Calculated properties

[r2SCAN+rVV10 shifted to the HSE06 gap] ScRhCl₆ [C2]: refractive index along c* at a wavelength of 589 nm = 2.05, refractive index for 589 nm light polarised parallel to the a-axis = 2.13, n (E ∥ b, λ = 589 nm) = 2.14